Rb3Zn2VF9 (P-3m1) by r²SCAN+U => 2p orbital population per F atom (occupied states) 5.8, normalized first moment of the occupied F 2p projected density of states about the VBM -5.73 eV
La2TeF4 (R-3m) by DFT-r2SCAN => 5d orbital population per La atom (occupied states) 1.2, normalized first moment of the occupied La 5d projected density of states about the VBM -4.84 eV, 4f orbital population per La atom (occupied states) 0.2, normalized first moment of the occupied La 4f projected density of states about the VBM -4.14 eV, 5s orbital population per Te atom (occupied states) 1.7, normalized first moment of the occupied Te 5s projected density of states about the VBM -9.99 eV
Sr2RhInN (P4/mmm) by DFT-r2SCAN => 4d orbital population per Rh atom (occupied states) 8.0, Rh 4d-band center vs. EF (occupied states) -2.72 eV, 5s orbital population per In atom (occupied states) 1.6, In 5s-band center vs. EF (occupied states) -5.49 eV, 5p orbital population per In atom (occupied states) 2.7, In 5p-band center vs. EF (occupied states) -1.36 eV
LaSc2In2 (P4/mbm) by DFT-r2SCAN => 5d orbital population per La atom (occupied states) 2.3, La 5d-band center vs. EF (occupied states) -1.40 eV, 4f orbital population per La atom (occupied states) 0.1, La 4f-band center vs. EF (occupied states) -0.98 eV, 3d orbital population per Sc atom (occupied states) 1.8, Sc 3d-band center vs. EF (occupied states) -1.37 eV
AgBiPtTe3 (Pnma) by r²SCAN+rVV10 => 4d orbital population per Ag atom (occupied states) 9.8, Ag 4d-band center vs. EF (occupied states) -4.88 eV, 6s orbital population per Bi atom (occupied states) 1.9, Bi 6s-band center vs. EF (occupied states) -11.20 eV, 6p orbital population per Bi atom (occupied states) 2.8, Bi 6p-band center vs. EF (occupied states) -3.61 eV
Lu5Ir4Si10 (P4/mbm) by DFT-r2SCAN => 5d orbital population per Lu atom (occupied states) 2.3, Lu 5d-band center vs. EF (occupied states) -3.41 eV, 4f orbital population per Lu atom (occupied states) 14, Lu 4f-band center vs. EF (occupied states) -4.83 eV, 5d orbital population per Ir atom (occupied states) 8.1, Ir 5d-band center vs. EF (occupied states) -3.80 eV
Sc2Mg3Pt4 (C2/m) by DFT-r2SCAN => 3d orbital population per Sc atom (occupied states) 1.9, Sc 3d-band center vs. EF (occupied states) -2.88 eV, 5d orbital population per Pt atom (occupied states) 9.2, Pt 5d-band center vs. EF (occupied states) -3.61 eV
IrBiAs (P21/c) by DFT-r2SCAN => 5d orbital population per Ir atom (occupied states) 8.0, normalized first moment of the occupied Ir 5d projected density of states about the VBM -3.14 eV, 6s orbital population per Bi atom (occupied states) 1.8, normalized first moment of the occupied Bi 6s projected density of states about the VBM -11.06 eV, 6p orbital population per Bi atom (occupied states) 3.1, normalized first moment of the occupied Bi 6p projected density of states about the VBM -3.24 eV
Fe3PdN (Pm-3m) by DFT-r2SCAN => 3d orbital population per Fe atom (occupied states) 6.5, Fe 3d-band center vs. EF (occupied states) -3.17 eV, 4d orbital population per Pd atom (occupied states) 9.4, Pd 4d-band center vs. EF (occupied states) -3.40 eV, 2p orbital population per N atom (occupied states) 4.4, N 2p-band center vs. EF (occupied states) -6.60 eV
Mn4Co8Al3Ge (R-3m) by DFT-r2SCAN => 3d orbital population per Mn atom (occupied states) 5.8, Mn 3d-band center vs. EF (occupied states) -2.20 eV, 3d orbital population per Co atom (occupied states) 8.0, Co 3d-band center vs. EF (occupied states) -1.72 eV, 3p orbital population per Al atom (occupied states) 2.6, Al 3p-band center vs. EF (occupied states) -3.52 eV
Y2Ta4Ga3N3 (C2/c) by DFT-r2SCAN => 4d orbital population per Y atom (occupied states) 2.0, Y 4d-band center vs. EF (occupied states) -3.02 eV, 5d orbital population per Ta atom (occupied states) 3.6, Ta 5d-band center vs. EF (occupied states) -3.40 eV, 4s orbital population per Ga atom (occupied states) 1.0, Ga 4s-band center vs. EF (occupied states) -7.24 eV
Ag2HgGeTeS3 (Cm) by r²SCAN+rVV10 => 4p orbital population per Ge atom (occupied states) 2.2, 5s orbital population per Te atom (occupied states) 1.8, normalized first moment of the occupied Te 5s projected density of states about the VBM -11.33 eV, 5p orbital population per Te atom (occupied states) 4.5, normalized first moment of the occupied Te 5p projected density of states about the VBM -2.67 eV, 3p orbital population per S atom (occupied states) 4.8
CrCoRh4Ga2 (P4/mmm) by DFT-r2SCAN => 4s orbital population per Ga atom (occupied states) 1.2, Ga 4s-band center vs. EF (occupied states) -7.32 eV, 4p orbital population per Ga atom (occupied states) 2.3, Ga 4p-band center vs. EF (occupied states) -4.02 eV
Na5LiFe2(CO3)2(PO4)2 (Pm) by r²SCAN+U => 3d orbital population per Fe atom (occupied states) 6.2, normalized first moment of the occupied Fe 3d projected density of states about the VBM -3.29 eV, 2p orbital population per C atom (occupied states) 1.4, normalized first moment of the occupied C 2p projected density of states about the VBM -7.47 eV, 3p orbital population per P atom (occupied states) 1.1, normalized first moment of the occupied P 3p projected density of states about the VBM -6.59 eV
LiBa2Fe2N3 (C2/c) by DFT-r2SCAN => 5p orbital population per Ba atom (occupied states) 5.9, normalized first moment of the occupied Ba 5p projected density of states about the VBM -13.40 eV, 3d orbital population per Fe atom (occupied states) 6.4, normalized first moment of the occupied Fe 3d projected density of states about the VBM -3.15 eV, 2p orbital population per N atom (occupied states) 4.5, normalized first moment of the occupied N 2p projected density of states about the VBM -3.53 eV
Li3FeSiO5 (Pna2_1) by r²SCAN+U => 3d orbital population per Fe atom (occupied states) 5.7, normalized first moment of the occupied Fe 3d projected density of states about the VBM -4.99 eV, 3p orbital population per Si atom (occupied states) 0.9, normalized first moment of the occupied Si 3p projected density of states about the VBM -3.50 eV, 2p orbital population per O atom (occupied states) 5.2, normalized first moment of the occupied O 2p projected density of states about the VBM -2.12 eV